Computed values

Formula; Symmetry; lab value; Method; Remark; Energy of formation [eV/atom]
Ta2Se5; I4/mmm, #139; -; DFT-PBE; -; -0.27
CuCoNbO4; P4122, #91; -; PBE+U; -; -1.97
SrMnCoAs2; I-4m2; -; DFT (LDA); doubtful: it includes the strain energy of another functional's geometry; -0.61
GeSb2Te4; I-4m2, #119; GeSb2Te4 (layered tetradymite-like, R-3m): formation enthalpy = -79.14 kJ/mol (298 K, silver-saturated, extrapolated from 455-505 K, EMF of galvanic cells); DFT-PBEsol; -; -0.01
ZrWN2; P-6m2; -; BLYP+SOC; doubtful: it includes the strain energy of another functional's geometry; -0.80
Y2PdInSn4; P4/mmm, #123; -; DFT-PBEsol; -; -0.61
monoclinic HfO2; P21/c; formation enthalpy = -1144.7 kJ/mol (monoclinic, 298 K); MACE-MPA-0 (machine-learned potential); -; -3.73
TaZr4Ti3Si8; Pm, #6; -; MACE-MPA-0 (machine-learned potential); -; -0.80
TaNb2N3; Immm; -; DFT-PBE; -; -0.96
CdSnHg2S4; Pmmm, #47; -; DFT-PBEsol; -; -0.29
Mo3ReS8; P-6m2, #187; -; optB88-vdW; -; -1.06
NbHf2C2N; P3m1, #156; -; DFT-r2SCAN; -; -1.25